Simulation summary

r2SCAN + T-matrix and Boltzmann transport predicts that a ruthenium substitutional on gallium (Ru_{Ga}) in 3C-GaP (charge +1, no free-carrier scattering, 1e20 defects/cm³) (remark: this method missed its lab check on dopants that give free carriers; the defect's scattering is probably a little low) has a mean phonon-defect scattering rate τ⁻¹ at 0.5 THz from the force-constant perturbation V_K alone of 0.0014 ns⁻¹, a mean phonon-defect scattering rate τ⁻¹ at 1 THz from the force-constant perturbation V_K alone of 0.022 ns⁻¹, a mean phonon-defect scattering rate τ⁻¹ at 1.5 THz from the force-constant perturbation V_K alone of 0.18 ns⁻¹, a mean phonon-defect scattering rate τ⁻¹ at 2 THz from the force-constant perturbation V_K alone of 1.3 ns⁻¹ and a mean phonon-defect scattering rate τ⁻¹ at 3 THz from the force-constant perturbation V_K alone of 17 ns⁻¹. HSE06 (partly with r2SCAN force constants) + T-matrix and Boltzmann transport predicts that Rh on Si's site in β-Si3N4 [P63/m] (charge +1, no free-carrier scattering, 1e20 defects/cm³) (remark: the same calculation in r2SCAN missed its lab check on dopants that give free carriers; the defect's scattering is probably a little low; this method makes the pure crystal's conductivity far too high) has a mean phonon-defect scattering rate τ⁻¹ at 2 THz from the force-constant perturbation V_K alone of 1.5 ns⁻¹, a mean phonon-defect scattering rate τ⁻¹ at 3 THz from the force-constant perturbation V_K alone of 24 ns⁻¹, a mean phonon-defect scattering rate τ⁻¹ at 4 THz from the force-constant perturbation V_K alone of 46 ns⁻¹, a mean phonon-defect scattering rate τ⁻¹ at 6 THz from the force-constant perturbation V_K alone of 150 ns⁻¹, a mean phonon-defect scattering rate τ⁻¹ at 8 THz from the force-constant perturbation V_K alone of 150 ns⁻¹ and a mean phonon-defect scattering rate τ⁻¹ at 12 THz from the force-constant perturbation V_K alone of 120 ns⁻¹.